Calculated properties

Crystal  Space group  Theory  Remark  Result
AgCrZrS4  P2/m, #10  DFT-r2SCAN  -  max. atomic-sphere spin moment m_s 2.76 μ_B
Sc2W4Al3C3 i-MAX phase  C2/c, #15  DFT-r2SCAN  -  mean atomic volume 14 Å³ per atom
Ba9Nb2O(CN2)N8  P-1, #2  DFT-r2SCAN  -  energy separation between the two highest valence bands 0.00 eV
CsCdMnCl5  C2/c, #15  r2SCAN+U+rVV10  -  net spin moment 0.0 μB per atom
Y3Cu4Ge2Si2  Immm, #71  DFT-r2SCAN  -  modulus of the germanium nuclear quadrupole coupling e²Qq/h 35.6 MHz; maximum germanium nuclear quadrupole resonance (NQR) frequency 5.72 MHz; main component V_zz of the EFG tensor at Si 1.94 ×10²¹ V/m²; electric field gradient asymmetry η at the silicon nucleus 0.29
Rb3Ca2H7  I4/mmm  DFT-r2SCAN  -  main component V_zz of the EFG tensor at Ca -0.075 ×10²¹ V/m²; electric field gradient asymmetry η at the calcium nucleus 0.00; modulus of the calcium nuclear quadrupole coupling e²Qq/h 0.074 MHz; maximum calcium nuclear quadrupole resonance (NQR) frequency 0.016 MHz
ZnNiFe4O8  R3m, #160  r2SCAN+U  -  ⟨q_Bader⟩(Zn) 1.35 e; ⟨q_Bader⟩(Ni) 1.34 e; ⟨q_Bader⟩(Fe) 1.91 e; ⟨q_Bader⟩(O) -1.29 e
LiBaScBr6  P-31c, #163  r2SCAN+rVV10  -  maximum bromine nuclear quadrupole resonance (NQR) frequency 45.0 MHz
CaPb(BO3)2  R-3, #148  DFT-r2SCAN  -  distance to the convex hull 0.0 meV atom⁻¹; energy of cohesion 5.79 eV atom⁻¹; D_calc 5.19 g/cm3; formation enthalpy with spin-orbit coupling -2.327 eV atom⁻¹
Ba2NpTiS6  Fm-3m  r2SCAN+rVV10  -  shortest Ti–S bond length 2.40 angstrom; shortest Np–S bond length 2.61 angstrom; shortest Ba–S bond length 3.54 angstrom
TbPdAl  Pnma  DFT-r2SCAN  -  modulus of the aluminum nuclear quadrupole coupling e²Qq/h 4.19 MHz; maximum aluminum nuclear quadrupole resonance (NQR) frequency 1.20 MHz
TaNiRuRh  Pmmm, #47  DFT-r2SCAN  -  ρλ along the worst axis 13.0 ×10⁻¹⁶ Ω m²; transport spin polarization -3 %
Rh2InGa  P4/mmm, #123  DFT-r2SCAN  -  ΔE_f -0.6 eV atom⁻¹
ZrAgZn  P63/mmc, #194  DFT-r2SCAN  -  real part of the dielectric function at 633 nm -13; ε″(633 nm) 32
KTcCl3  C2/c, #15  r2SCAN+rVV10  -  density-of-states mass of conduction electrons 18 m_0; effective DOS N_c (T = 300 K) 1.9e+21 cm^-3; energy difference between the first and second conduction bands 0.00 eV; valence-band hole effective mass 9.6 m_0; m*_DOS,h 11 m_0; effective density of states in the valence band at 300 K 9.4e+20 cm^-3
CrTaMoO6  C2/c  r2SCAN+U  -  electron effective mass m* 2.90 m_0
Tl3La2CeTe6  C2/m  r2SCAN+rVV10  -  electron effective mass m* 15.00 m_0
PdPt9Cu2  P4/mmm, #123  DFT-r2SCAN  -  ΔE_f -0.1 eV atom⁻¹
Y2Pd2Cu15  R-3m, #166  DFT-r2SCAN  -  plasma frequency ω_p 4.35 eV; root-mean-square Fermi velocity 5.54 ×10⁵ m/s; product of resistivity and mean free path 15.3 ×10⁻¹⁶ Ω m²; ω_p,min 4.15 eV; largest principal plasma frequency 4.73 eV; ρ_0λ along the best axis 13.6 ×10⁻¹⁶ Ω m²
Ti2MnNiPt2Ga2  P-4m2, #115  DFT-r2SCAN  -  ⟨q_Bader⟩(Ti) 1.43 e; ⟨q_Bader⟩(Mn) 0.35 e; ⟨q_Bader⟩(Ni) -0.32 e; ⟨q_Bader⟩(Pt) -1.53 e; ⟨q_Bader⟩(Ga) 0.08 e
Fe3GaSn2  P6/mmm  DFT-r2SCAN  -  main component V_zz of the EFG tensor at Sn -21.5 ×10²¹ V/m²; electric field gradient asymmetry η at the tin nucleus 0.00
SrAgCrF6  P21/c  r2SCAN+U  -  depth of the opposite-spin VBM below the overall VBM 0.21 eV; opposite-spin CBM relative to the overall CBM 0.13 eV
BaYPd8B2  P6/mmm, #191  DFT-r2SCAN  metallic, and in good metals electrons carry most of the heat  ratio of bulk to shear moduli (K/G) 2.48; longitudinal sound velocity 4.66 km s⁻¹; transverse acoustic velocity 2.39 km s⁻¹; mean sound velocity v_m 2.67 km s⁻¹; θ_D 312 K; κ_min 0.81 W m⁻¹ K⁻¹
Nb3Ru4Al  P4/mmm, #123  DFT-r2SCAN  -  saturation magnetisation μ_0M_s 0.064 T; spin polarization at the Fermi level -5 %